HgMgS₂ in Pmc2₁, #26 by PET-OMat-S+D3(BJ) (machine-learned potential) => lowest Γ-point phonon frequency excluding acoustic modes (imaginary reported as negative) 20.57 cm^-1
Si₂Ge₃ in R3̄m, #166 by HSE06 => calculated Eg (direct) 1.270 eV